{"formula": "MgSe2", "sg": "Pnnm", "xc": "PET-OMAD-S (machine-learned potential)", "lowest optical phonon at the zone centre (negative if imaginary) [cm⁻¹]": 33.62, "mean lattice thermal conductivity at 300 K [W/(m K)]": 3.919, "mean lattice thermal conductivity at 300 K with a single isotope of each element [W/(m K)]": 4.020}
{"formula": "ordered ZnS₀.₅Te₀.₅", "sg": "No. 160", "xc": "HSE", "computed smallest direct gap [eV]": 1.271}
{"formula": "Ir3Si2Al", "sg": "P4/mmm", "xc": "r²SCAN+SOC", "volume [Å³ per atom]": 13.3}
{"formula": "Zr₆WPt", "sg": "No. 139", "case": "ε_[110] = -2.4%, uniaxial", "xc": "HSE", "density of states within about 0.2 eV of the Fermi level [states/eV per atom]": 0.814, "energy relative to the unstrained cell [meV/atom]": 6.522, "uniaxial stress, positive in tension [GPa]": -4.350}
{"formula": "alpha-quartz silica", "xc": "HSE", "computed band gap [eV]": 7.81, "observed": "band gap 9.0 eV (quartz, approximate)"}
{"formula": "LuGaTe₃", "sg": "No. 36", "xc": "HSE06+D3(BJ)", "lowest optical phonon at the zone centre (negative if imaginary) [cm⁻¹]": 28.58}
{"formula": "Pd₂CuSn₄", "sg": "No. 166", "case": "-1.6% (10-10) biaxial strain", "xc": "r²SCAN", "volume [Å³ per atom]": 20.5}
{"formula": "TaSi₃C₄", "sg": "No. 160", "xc": "MACE-MPA-0 (machine-learned potential)", "energy of formation [eV per atom]": -0.11}
{"formula": "BeAg₂TiO₄", "sg": "No. 121", "xc": "r²SCAN", "remark": "without LO-TO splitting", "top optical phonon [cm⁻¹]": 733}
{"formula": "Sc5SbP4", "sg": "Immm", "xc": "OFR2", "remark": "doubtful: it includes the strain energy of another functional's geometry", "energy of formation [eV per atom]": -1.45}
{"formula": "Zn4Se3Te", "sg": "Pmm2", "case": "+1.8% shear strain between [100] and [001]", "xc": "LDA", "energy relative to the unstrained cell [meV/atom]": 0.362, "shear stress [GPa]": 0.292}
{"formula": "Y2C electride", "sg": "R-3m", "xc": "HSE", "lowest optical phonon at the zone centre (negative if imaginary) [cm⁻¹]": 127.8}
{"formula": "ordered Sn₀.₅Ge₀.₅", "sg": "No. 216", "case": "external pressure of 1.5 GPa", "xc": "r²SCAN", "volume [Å³ per atom]": 28.0}
{"formula": "InSn", "sg": "P4/mmm", "case": "+2% uniaxial strain along [100], other dimensions held", "xc": "r²SCAN", "mean distance to the nearest neighbour [Å]": 3.200, "shortest distance from Sn to its first shell of neighbours [Å]": 3.200, "longest distance from Sn to its first shell of neighbours [Å]": 3.483}
{"formula": "CsLaHgBr6", "sg": "P312", "case": "at 1 GPa", "xc": "GGA-PBEsol", "computed band gap [eV]": 2.00}
{"formula": "Cu₄Zn₃Al", "sg": "No. 139", "xc": "HSE", "lowest optical phonon at the zone centre (negative if imaginary) [cm⁻¹]": 80.52}